Calculated properties

According to PET-OMat-S (machine-learned potential), SrCaGa2 (Amm2) (remark: without LO-TO splitting) has a highest optical phonon frequency at Γ of 178 cm⁻¹.
According to AM05, MgSc2GeO6 (R3) (remark: doubtful: it includes the strain energy of another functional's geometry) has a formation energy from the elements of -2.80 eV per atom.
At the rMS-RPBEl level, a (11-20) film of MgHgI2 (about 8 Å thick (on the ordered crystal's own axes), with Cl for the outermost I) shows a VBM depth below vacuum of 5.11 eV.
According to r²SCAN, Va(C)× in Zr3VC2 (P63/mmc) (36-atom host supercell) (remark: not the ground state; doubtful: the cells may differ in a second way, such as a distortion that only some of them made, so their differences needn't come from the stated change) has a maximum atomic displacement in the host lattice of 0.426 Å.
According to r²SCAN+D3(BJ), Sb(Bi)× (site 3 of 3) in ScBi3Sb2Te9 (P3m1) (45-atom host supercell) has a theoretical largest E_g near the Fermi energy of 0.556 eV and a theoretical E_LUMO − E_HOMO of 0.556 eV.
At the GAM level, the (11-20) surface of CdS (R3m) (4.1 Å film) (remark: doubtful: it includes the strain energy of another functional's geometry) shows a surface energy σ of 0.31 J m-2.
According to HSE06, a (10-11) slab of Nb3W2Mo2 (R-3m) (d_slab = 11.5 Å) (remark: doubtful: it includes the strain energy of another functional's geometry) has a surface energy σ of 3.52 J m-2.
According to r²SCAN+D4, S(F) in scheelite-type LiBiF4 (sublattice concentration 1/16) has a total spin magnetic moment of the cell of 1 μB and a highest spin magnetic moment among all atomic sites of 0.690 μB.